Computed values

[r2SCAN meta-GGA] As1 Cu1 Ge1 Hf1 in #129: shear modulus = 75.3 GPa, Young's modulus = 189 GPa
[r2SCAN+U] Fe4 Mg3 Mn1 Mo4 O16 in #12: magnetisation with spins free to turn = 0.33 T, net moment per magnetic atom with spins free to turn = 0.99 μB
[r2SCAN meta-GGA] Mn3 Si1(221) in #221: surface energy = 1.92 J/m2
[PBEsol+DMFT at 600 K with a fixed double counting, paramagnetic] Ta4Fe4Ru4Al3Sn in P-43m, double counting: fixed, bands: pbesol, kelvin: 600: paramagnet's gap by DMFT = 0.0 eV, mass enhancement by DMFT = 1.48, electronic heat capacity coefficient γ by DMFT, per formula unit = 28.2 mJ/(mol K²), paramagnet's largest lasting local moment along one axis by DMFT = 0.36 μB, largest instantaneous local moment along one axis by DMFT = 1.70 μB
[r2SCAN+U] O6 Tc2 Ti1 in #60: bulk modulus = 230 GPa
[r2SCAN meta-GGA] O5 Si2 Zn1 in #66: volume = 14.5 Å³/atom
[r2SCAN meta-GGA] Mo13 Re3 S32 Ti4 in #160: shear modulus = 43 GPa, Young's modulus = 113 GPa
[r2SCANh] Hg1 Sn1 Sr1 in #186: density = 7.74 g/cm³, energy above competing phases = -37 meV/atom
[r2SCAN meta-GGA] Ba1 Ca1 Sb4 Sn2 in #26: density = 5.67 g/cm³, energy above competing phases = 35 meV/atom, cohesive energy = 3.20 eV/atom, states at Fermi level = 0.14 per eV per atom
[r2SCAN meta-GGA] F6 Nb1 Y1 in #11: density = 4.13 g/cm³, energy above competing phases = 44 meV/atom, cohesive energy = 5.74 eV/atom
[r2SCAN meta-GGA] N1 Ti1 Zr2 in #71: energy of formation = -1.04 eV/atom
[the learned potential PET-MAD, at its own relaxed structure and not DFT's] Mg3 N4 Ta2 in #194: volume in a learned potential, at its own relaxed structure = 11.16 Å³ per atom, formation energy in a learned potential, at its own relaxed structures = -0.785 eV per atom, energy above rivals in a learned potential, at its own relaxed structures = 434 meV per atom